cubic V2MoIr (Fm-3m, cubic), tungsten replacing vanadium, 1 in 16 | r2SCAN | lattice constant a: 6.074 Å | mean distance from the doped site to its 8 nearest neighbours: 2.671 Å | change in volume per atom: 0.809 %